{"formula": "zinc-blende SiGe", "case": "uniaxially strained by +1% along [111]", "xc": "optB86b-vdW", "remark": "doubtful: the k-points may have missed a band edge, or a crossing of bands", "electron effective mass [mₑ]": 0.29}